O⁻ production by DEA to gas-phase SO₂Br with SOBr as the neutral fragment by ωB97M-V//ωB97X-D3(BJ) (remark: not checked against measurements) => minimum energy thermochemically required for the reaction at 0 K 2.22 eV
gas-phase dissociative electron attachment e⁻ + SiMe2Et → SiMe2 + C2H5⁻ by B2GP-PLYP-D3(BJ)//ωB97X-D3(BJ) (remark: not checked against measurements) => minimum energy thermochemically required for the reaction at 0 K 2.86 eV
reaction TeF₂(g) + e⁻ → TeF⁺(g) + F⁻(g) + e⁻ by B2GP-PLYP-D3(BJ)//ωB97X-D3(BJ) (remark: not checked against measurements) => minimum energy thermochemically required for the reaction at 0 K 9.34 eV
electron ionization of gaseous Pt(C₂H₄)(CO)₂ with neutral loss of Pt(C₂H₄)(CO) to leave CO⁺ and 2 free electrons by r2SCAN-D4//ωB97X-D3(BJ) (remark: not checked against measurements) => minimum energy thermochemically required for the reaction at 0 K 15.45 eV
reaction PbCl₃(g) + e⁻ → PbCl₂⁺(g) + Cl⁻(g) + e⁻ by PBE0-D3(BJ)//ωB97X-D3(BJ) (remark: not checked against measurements) => minimum energy thermochemically required for the reaction at 0 K 7.51 eV
gas-phase dissociative ionization e⁻ + SnCl3(SMe) → SnCl3⁺ + SMe + 2 e⁻ by B2GP-PLYP-D3(BJ)//ωB97X-D3(BJ) (remark: not checked against measurements) => minimum energy thermochemically required for the reaction at 0 K 11.43 eV
gas-phase dissociative ionization e⁻ + Hf(OMe)3 → Hf(OMe)2 + OCH3⁺ (rearranged) + 2 e⁻ by B2GP-PLYP-D3(BJ)//ωB97X-D3(BJ) (remark: not checked against measurements) => minimum energy thermochemically required for the reaction at 0 K 12.05 eV
gas-phase ion-pair formation e⁻ + Ga(SiMe3)Cl2 → GaCl2⁻ + SiMe3⁺ + e⁻ by ωB97M-V//ωB97X-D3(BJ) (remark: not checked against measurements) => minimum energy thermochemically required for the reaction at 0 K 6.12 eV
H-atom loss on electron ionization of gaseous GeH₂(PH₃) (products: GeH(PH₃)⁺ + H + 2 e⁻) by B2GP-PLYP-D3(BJ)//ωB97X-D3(BJ) (remark: not checked against measurements) => minimum energy thermochemically required for the reaction at 0 K 9.54 eV
gas-phase ion-pair formation e⁻ + TaCl4(NHtBu) → TaCl4⁻ + NHtBu⁺ (rearranged) + e⁻ by B2GP-PLYP-D3(BJ)//ωB97X-D3(BJ) (remark: not checked against measurements; a ground state's spin is unsure) => minimum energy thermochemically required for the reaction at 0 K 6.84 eV
gas-phase dissociative ionization e⁻ + Te(iPr) → Te⁺ + iPr + 2 e⁻ by PBE0-D3(BJ)//ωB97X-D3(BJ) (remark: not checked against measurements; a structure keeps a stray imaginary mode) => minimum energy thermochemically required for the reaction at 0 K 11.05 eV
gas-phase dissociative ionization e⁻ + CuMe → Cu + CH3⁺ + 2 e⁻ by PBE0-D3(BJ)//ωB97X-D3(BJ) (remark: not checked against measurements) => minimum energy thermochemically required for the reaction at 0 K 12.29 eV
gas-phase ion-pair formation e⁻ + GaMe(NH2) → GaMe⁺ + NH2⁻ + e⁻ by B2GP-PLYP-D3(BJ)//ωB97X-D3(BJ) (remark: not checked against measurements) => minimum energy thermochemically required for the reaction at 0 K 9.25 eV
the gas-phase ion-pair formation e⁻ + GaH2(PH3) → GaH(PH3)⁺ + H⁻ + e⁻ by ωB97M-V//ωB97X-D3(BJ) (remark: not checked against measurements) => minimum energy thermochemically required for the reaction at 0 K 8.43 eV
dissociative electron attachment to gas-phase GeH(NH₂) producing GeH⁻ and NH₂ by CCSD(T)//ωB97X-D3(BJ) (remark: not checked against measurements) => minimum energy thermochemically required for the reaction at 0 K 2.61 eV
the gas-phase ion-pair formation e⁻ + HfCp2(OMe)2 → HfCp(OMe)2⁺ + Cp⁻ + e⁻ by ωB97M-V//ωB97X-D3(BJ) (remark: not checked against measurements) => minimum energy thermochemically required for the reaction at 0 K 7.54 eV
gas-phase dissociative ionization e⁻ + NHtBu → NtBu⁺ (rearranged) + H + 2 e⁻, parent molecule: tert-butylaminyl radical by r2SCAN-D4//ωB97X-D3(BJ) (remark: not checked against measurements) => minimum energy thermochemically required for the reaction at 0 K 9.48 eV
gas-phase ion-pair formation e⁻ + W(vinyl)F5 → WF5⁻ + C2H3⁺ + e⁻ by ωB97M-V//ωB97X-D3(BJ) (remark: not checked against measurements; far from the other functionals) => minimum energy thermochemically required for the reaction at 0 K 8.39 eV
gas-phase dissociative electron attachment e⁻ + AsH(iPr) → As(iPr)⁻ + H by B2GP-PLYP-D3(BJ)//ωB97X-D3(BJ) (remark: not checked against measurements) => minimum energy thermochemically required for the reaction at 0 K 2.04 eV
gas-phase dissociative electron attachment e⁻ + BH(OtBu) → BH + OtBu⁻ by ωB97M-V//ωB97X-D3(BJ) (remark: not checked against measurements) => minimum energy thermochemically required for the reaction at 0 K 3.31 eV
F⁻ production by DEA to gas-phase C₂F₅COF with CF₃CF₂CO as the neutral fragment, parent molecule: pentafluoropropionyl fluoride by PBE0-D3(BJ)//ωB97X-D3(BJ) (remark: not checked against measurements) => minimum energy thermochemically required for the reaction at 0 K 1.77 eV
gas-phase DEA reaction Si(O)HBr + e⁻ → Si(O)H⁻ + Br by ωB97M-V//ωB97X-D3(BJ) (remark: not checked against measurements) => minimum energy thermochemically required for the reaction at 0 K 1.66 eV
F-atom loss on electron ionization of gaseous GeF₃(OH) (products: GeF₂(OH)⁺ + F + 2 e⁻) by B2GP-PLYP-D3(BJ)//ωB97X-D3(BJ) (remark: not checked against measurements) => minimum energy thermochemically required for the reaction at 0 K 14.53 eV
the gas-phase dissociative electron attachment e⁻ + SiH3(NEt2) → SiH3⁻ + NEt2 by ωB97M-V//ωB97X-D3(BJ) (remark: not checked against measurements) => minimum energy thermochemically required for the reaction at 0 K 2.33 eV
gas-phase dissociative ionization e⁻ + Nb(O)Me2 → NbMe2 + O⁺ + 2 e⁻ by r2SCAN-D4//ωB97X-D3(BJ) (remark: not checked against measurements) => minimum energy thermochemically required for the reaction at 0 K 21.53 eV
dissociative electron ionisation of an isolated Mo(O)H₂ molecule giving neutral Mo(O)H, H⁺ and 2 outgoing electrons by PBE0-D3(BJ)//ωB97X-D3(BJ) (remark: not checked against measurements) => minimum energy thermochemically required for the reaction at 0 K 16.48 eV
gas-phase dissociative electron attachment e⁻ + SiCl3(acac) → SiCl3⁻ + acac, acac: acetylacetonato by PBE0-D3(BJ)//ωB97X-D3(BJ) (remark: not checked against measurements) => minimum energy thermochemically required for the reaction at 0 K 1.19 eV
gas-phase DI process e⁻ + Os(OH)₃ → 2e⁻ + Os(OH)₂⁺ + OH by CCSD(T)//ωB97X-D3(BJ) (remark: not checked against measurements; includes a large, rough spin-orbit shift; a ground state's spin is unsure) => minimum energy thermochemically required for the reaction at 0 K 11.51 eV
gas-phase dissociative ionization e⁻ + C5F12 → n-C4F9 + CF3⁺ + 2 e⁻, parent molecule: perfluoropentane by B2GP-PLYP-D3(BJ)//ωB97X-D3(BJ) (remark: this method's mean absolute error is over its lab check's limit) => minimum energy thermochemically required for the reaction at 0 K 12.80 eV
dissociative electron ionisation of an isolated GeHCl molecule giving neutral GeCl, H⁺ and 2 outgoing electrons by CCSD(T)//ωB97X-D3(BJ) (remark: not checked against measurements) => minimum energy thermochemically required for the reaction at 0 K 16.40 eV
dissociative electron attachment to gas-phase Ir(CO)₃(NO) producing Ir(CO)₂(NO)⁻ and CO by PBE0-D3(BJ)//ωB97X-D3(BJ) (remark: not checked against measurements) => minimum energy thermochemically required for the reaction at 0 K -0.78 eV
gas-phase dissociative ionization e⁻ + GaMe2(SMe) → GaMe2 + SMe⁺ + 2 e⁻ by CCSD(T)//ωB97X-D3(BJ) (remark: not checked against measurements) => minimum energy thermochemically required for the reaction at 0 K 12.87 eV